Computed values

| Compound | Symmetry | Case | Functional | Result |
|---|---|---|---|---|
| HfB<sub>2</sub> (hafnium diboride) | P6/mmm, No. 191 | migration of the fluorine interstitial, highest-energy transition state of (001) in-plane migration, F with 2 Hf and 4 B neighbors | r²SCAN | lower F vibrational frequency ħω normal to the jump path in a rigid host lattice 42 meV; higher F vibrational frequency ħω normal to the jump path in a rigid host lattice 103 meV |
| IrSi (iridium monosilicide) | Pnma, No. 62 | point defect F<sub>i</sub>, ground-state configuration, F substitutes on the Si sublattice and kicks the Si atom out, 1 Si + 1 Ir nearest neighbours, Si atoms displaced from ideal positions | r²SCAN | F LVM energy (lowest of 3 modes, fixed host) 20 meV; second-lowest of the three local vibrational mode energies of F (host atoms fixed) 41 meV; highest F vibrational frequency ħω in the rigid-lattice approximation 67 meV |